DFT results

formula  space group  method  result
Y8PtGe3Te4  R-3m  r²SCAN+rVV10  number of 4d electrons per yttrium atom in filled states 2.0; Y 4d-band center vs. EF (occupied states) -2.75 eV; number of 5d electrons per platinum atom in filled states 9.1; Pt 5d-band center vs. EF (occupied states) -3.65 eV; number of 4s electrons per germanium atom in filled states 1.4; Ge 4s-band center vs. EF (occupied states) -8.15 eV
full-Heusler Fe2TiSb  -  r2SCAN meta-GGA  number of 5p electrons per antimony atom in filled states 3.7; Sb 5p-band center vs. EF (occupied states) -5.16 eV
ordered CaIrIn0.5Ga1.5  Cm  r2SCAN meta-GGA  number of 4s electrons per gallium atom in filled states 1.3; Ga 4s-band center vs. EF (occupied states) -6.48 eV; number of 4p electrons per gallium atom in filled states 2.3; Ga 4p-band center vs. EF (occupied states) -3.06 eV
C12H4Br4O2  P2_1/c  r²SCAN+rVV10  number of 4p electrons per bromine atom in filled states 5.0; Br 4p-band center vs. VBM (occupied states) -2.36 eV
ScPd2Cu  P4/mmm  r2SCAN meta-GGA  number of 3d electrons per scandium atom in filled states 1.8; Sc 3d-band center vs. EF (occupied states) -3.69 eV; number of 4d electrons per palladium atom in filled states 9.3; Pd 4d-band center vs. EF (occupied states) -4.16 eV; number of 3d electrons per copper atom in filled states 9.7; Cu 3d-band center vs. EF (occupied states) -3.52 eV
Mg2PdAu2  C2/m  r2SCAN meta-GGA  number of 4d electrons per palladium atom in filled states 9.7; Pd 4d-band center vs. EF (occupied states) -2.82 eV; number of 5d electrons per gold atom in filled states 9.8; Au 5d-band center vs. EF (occupied states) -4.84 eV
Lu5Sn3O  P6_3/mcm  r2SCAN meta-GGA  number of 5d electrons per lutetium atom in filled states 2.0; Lu 5d-band center vs. EF (occupied states) -2.77 eV; number of 4f electrons per lutetium atom in filled states 14; Lu 4f-band center vs. EF (occupied states) -5.41 eV; number of 5s electrons per tin atom in filled states 1.2; Sn 5s-band center vs. EF (occupied states) -7.93 eV
Ge2B2O5  P1  r2SCAN meta-GGA  number of 2p electrons per oxygen atom in filled states 4.9; O 2p-band center vs. VBM (occupied states) -4.49 eV
LaCuW2O8  P-1  r2SCAN meta-GGA  number of 5d electrons per tungsten atom in filled states 3.1; W 5d-band center vs. VBM (occupied states) -6.29 eV; number of 2p electrons per oxygen atom in filled states 4.8; O 2p-band center vs. VBM (occupied states) -4.71 eV
LaZrIn2  Pmmm  r2SCAN meta-GGA  number of 5d electrons per lanthanum atom in filled states 2.3; La 5d-band center vs. EF (occupied states) -1.87 eV; number of 4f electrons per lanthanum atom in filled states 0.1; La 4f-band center vs. EF (occupied states) -1.08 eV; number of 4d electrons per zirconium atom in filled states 3.0; Zr 4d-band center vs. EF (occupied states) -1.54 eV
C13H10N2O4  Pc  r²SCAN+rVV10  number of 2p electrons per carbon atom in filled states 2.7; C 2p-band center vs. VBM (occupied states) -5.09 eV; number of 1s electrons per hydrogen atom in filled states 0.6; H 1s-band center vs. VBM (occupied states) -6.30 eV; number of 2p electrons per oxygen atom in filled states 4.5; O 2p-band center vs. VBM (occupied states) -4.22 eV
Sc2Mg6Zr  P6/mmm  r2SCAN meta-GGA  number of 3d electrons per scandium atom in filled states 2.1; Sc 3d-band center vs. EF (occupied states) -0.97 eV; number of 4d electrons per zirconium atom in filled states 3.6; Zr 4d-band center vs. EF (occupied states) -1.20 eV